DFT results

We ran r2SCAN on PtCu7 (space group Fm-3m) and found that its stiffness matrix element C11 is 226 GPa, its stiffness matrix element C12 is 153 GPa and its stiffness matrix element C44 is 100 GPa.

We ran r2SCAN on ordered Ag2Te0.5S2.5 (space group I4/m) and found that its stiffness matrix element C16 is 2.0 GPa.

When GaInBa2N (space group P21/m) is calculated with r2SCAN+rVV10, the stiffness matrix element C44 is 25.2 GPa, the stiffness matrix element C55 is 14.7 GPa, the stiffness matrix element C66 is 16.4 GPa, the stiffness matrix element C15 is 6.9 GPa, the stiffness matrix element C25 is -1.9 GPa and the stiffness matrix element C35 is 4.2 GPa.

When Sn2AgPtBa (space group P4/nmm) is calculated with r2SCAN, the stiffness matrix element C11 is 124 GPa, the stiffness matrix element C12 is 31.2 GPa, the stiffness matrix element C13 is 59.1 GPa, the stiffness matrix element C33 is 109 GPa, the stiffness matrix element C44 is 28.1 GPa and the stiffness matrix element C66 is 22.7 GPa.

When SeF (space group P1) is calculated with r2SCAN+rVV10, the stiffness matrix element C44 is 6.7 GPa, the stiffness matrix element C55 is 7.2 GPa, the stiffness matrix element C66 is 6.8 GPa, the stiffness matrix element C14 is -0.9 GPa, the stiffness matrix element C15 is 0.8 GPa and the stiffness matrix element C16 is 0.8 GPa.

We ran r2SCAN+rVV10 on CaOHI (space group C2/m) and found that its stiffness matrix element C46 is 2.5 GPa.

We ran r2SCAN+rVV10 on ordered Ba0.75Ca0.25Te (space group Cmmm) and found that its stiffness matrix element C44 is 13.0 GPa, its stiffness matrix element C55 is 35.6 GPa and its stiffness matrix element C66 is 13.2 GPa.

When Pt3Al (space group P4/mbm) is calculated with r2SCAN, the stiffness matrix element C11 is 369 GPa, the stiffness matrix element C12 is 152 GPa, the stiffness matrix element C13 is 197 GPa, the stiffness matrix element C33 is 345 GPa, the stiffness matrix element C44 is 97.0 GPa and the stiffness matrix element C66 is 56.7 GPa.

We ran r2SCAN on NbCuTe2 (space group P21/m) and found that its stiffness matrix element C44 is 55.6 GPa, its stiffness matrix element C55 is 39.9 GPa, its stiffness matrix element C66 is 34.9 GPa, its stiffness matrix element C15 is 17.8 GPa, its stiffness matrix element C25 is 7.1 GPa and its stiffness matrix element C35 is 3.1 GPa.

We ran r2SCAN+rVV10 on C14H12CoF2O6 (space group P21/c) and found that its stiffness matrix element C11 is 35.4 GPa, its stiffness matrix element C12 is 10.0 GPa, its stiffness matrix element C13 is 20.1 GPa, its stiffness matrix element C22 is 28.0 GPa, its stiffness matrix element C23 is 17.0 GPa and its stiffness matrix element C33 is 27.4 GPa.

When Ir4La3Si4 (space group Immm) is calculated with r2SCAN, the stiffness matrix element C11 is 234 GPa, the stiffness matrix element C12 is 115 GPa, the stiffness matrix element C13 is 119 GPa, the stiffness matrix element C22 is 200 GPa, the stiffness matrix element C23 is 86.3 GPa and the stiffness matrix element C33 is 239 GPa.

We ran r2SCAN on Y2O4 (space group C2/m) and found that its stiffness matrix element C46 is 12.3 GPa.

We ran r2SCAN on YPb2SbO6 (space group C2/m) and found that its stiffness matrix element C11 is 247 GPa, its stiffness matrix element C12 is 91.8 GPa, its stiffness matrix element C13 is 115 GPa, its stiffness matrix element C22 is 226 GPa, its stiffness matrix element C23 is 97.7 GPa and its stiffness matrix element C33 is 189 GPa.

We ran r2SCAN on Zn5Cu5Y2 (space group Pmmm) and found that its stiffness matrix element C11 is 191 GPa, its stiffness matrix element C12 is 72.1 GPa, its stiffness matrix element C13 is 79.2 GPa, its stiffness matrix element C22 is 169 GPa, its stiffness matrix element C23 is 70.7 GPa and its stiffness matrix element C33 is 166 GPa.

We ran r2SCAN on VFeRuSi (space group F-43m) and found that its stiffness matrix element C11 is 297 GPa, its stiffness matrix element C12 is 190 GPa and its stiffness matrix element C44 is 123 GPa.

When Ta3ZrB4 (space group Pmm2) is calculated with r2SCAN, the stiffness matrix element C44 is 229 GPa, the stiffness matrix element C55 is 201 GPa and the stiffness matrix element C66 is 254 GPa.

When vacancy-ordered double perovskite cesium platinum iodide is calculated with r2SCAN+rVV10, the stiffness matrix element C11 is 21.4 GPa, the stiffness matrix element C12 is 11.1 GPa and the stiffness matrix element C44 is 10.7 GPa.

When Pt2NiTa (space group Pmmn) is calculated with r2SCAN, the stiffness matrix element C44 is 94.9 GPa, the stiffness matrix element C55 is 84.3 GPa and the stiffness matrix element C66 is 69.3 GPa.

When WYO4 (space group C2) is calculated with r2SCAN+U, the stiffness matrix element C46 is -8.8 GPa.

When MgY4Se7 (space group Cm) is calculated with r2SCAN+rVV10, the stiffness matrix element C11 is 107 GPa, the stiffness matrix element C12 is 38.7 GPa, the stiffness matrix element C13 is 48.7 GPa, the stiffness matrix element C22 is 136 GPa, the stiffness matrix element C23 is 40.5 GPa and the stiffness matrix element C33 is 110 GPa.

When Sn3InIr4La2 (space group P-4m2) is calculated with r2SCAN, the stiffness matrix element C11 is 162 GPa, the stiffness matrix element C12 is 117 GPa, the stiffness matrix element C13 is 115 GPa, the stiffness matrix element C33 is 193 GPa, the stiffness matrix element C44 is 29.6 GPa and the stiffness matrix element C66 is 36.0 GPa.

We ran r2SCAN on AgPS3 (space group C2/m) and found that its stiffness matrix element C11 is 30.2 GPa, its stiffness matrix element C12 is 6.7 GPa, its stiffness matrix element C13 is 10.0 GPa, its stiffness matrix element C22 is 27.1 GPa, its stiffness matrix element C23 is 21.2 GPa and its stiffness matrix element C33 is 41.7 GPa.

We ran r2SCAN on Ir2Mg2Si (space group Immm) and found that its stiffness matrix element C11 is 251 GPa, its stiffness matrix element C12 is 132 GPa, its stiffness matrix element C13 is 97.8 GPa, its stiffness matrix element C22 is 349 GPa, its stiffness matrix element C23 is 66.4 GPa and its stiffness matrix element C33 is 150 GPa.

We ran r2SCAN on Au5Cu2Pd2 (space group P-1) and found that its stiffness matrix element C24 is 0.7 GPa, its stiffness matrix element C25 is 14.1 GPa, its stiffness matrix element C26 is -2.0 GPa, its stiffness matrix element C34 is -4.8 GPa, its stiffness matrix element C35 is 0.4 GPa and its stiffness matrix element C36 is -2.5 GPa.

When Pd2Sr3P3 (space group Cmcm) is calculated with r2SCAN, the stiffness matrix element C44 is 43.4 GPa, the stiffness matrix element C55 is 44.6 GPa and the stiffness matrix element C66 is 31.1 GPa.

We ran r2SCAN on Sn4AuPd2 (space group R-3m) and found that its stiffness matrix element C11 is 123 GPa, its stiffness matrix element C12 is 81.9 GPa, its stiffness matrix element C13 is 69.4 GPa, its stiffness matrix element C33 is 155 GPa, its stiffness matrix element C44 is 29.0 GPa and its stiffness matrix element C14 is -2.6 GPa.

When ZrScAgSe4 (space group Imma) is calculated with r2SCAN+rVV10, the stiffness matrix element C11 is 104 GPa, the stiffness matrix element C12 is 45.1 GPa, the stiffness matrix element C13 is 58.8 GPa, the stiffness matrix element C22 is 92.7 GPa, the stiffness matrix element C23 is 61.2 GPa and the stiffness matrix element C33 is 82.4 GPa.

We ran r2SCAN on Co3VTi4 (space group Pmmm) and found that its stiffness matrix element C11 is 245 GPa, its stiffness matrix element C12 is 83.9 GPa, its stiffness matrix element C13 is 85.9 GPa, its stiffness matrix element C22 is 257 GPa, its stiffness matrix element C23 is 89.7 GPa and its stiffness matrix element C33 is 249 GPa.

We ran r2SCAN on LiGdSe2 (space group R-3m) and found that its stiffness matrix element C11 is 95.4 GPa, its stiffness matrix element C12 is 27.2 GPa, its stiffness matrix element C13 is 20.5 GPa, its stiffness matrix element C33 is 65.5 GPa, its stiffness matrix element C44 is 17.8 GPa and its stiffness matrix element C14 is -3.7 GPa.

When Mg4Ca3Si4 (space group Immm) is calculated with r2SCAN, the stiffness matrix element C11 is 115 GPa, the stiffness matrix element C12 is 38.8 GPa, the stiffness matrix element C13 is 15.7 GPa, the stiffness matrix element C22 is 89.4 GPa, the stiffness matrix element C23 is 27.6 GPa and the stiffness matrix element C33 is 131 GPa.

We ran r2SCAN on Pd6Mg2BP (space group P-1) and found that its stiffness matrix element C11 is 187 GPa, its stiffness matrix element C12 is 96.0 GPa, its stiffness matrix element C13 is 110 GPa, its stiffness matrix element C22 is 205 GPa, its stiffness matrix element C23 is 118 GPa and its stiffness matrix element C33 is 190 GPa.

We ran r2SCAN on Zn2Ag3Ca3 (space group Cmcm) and found that its stiffness matrix element C11 is 74.5 GPa, its stiffness matrix element C12 is 37.4 GPa, its stiffness matrix element C13 is 39.8 GPa, its stiffness matrix element C22 is 71.6 GPa, its stiffness matrix element C23 is 33.3 GPa and its stiffness matrix element C33 is 72.5 GPa.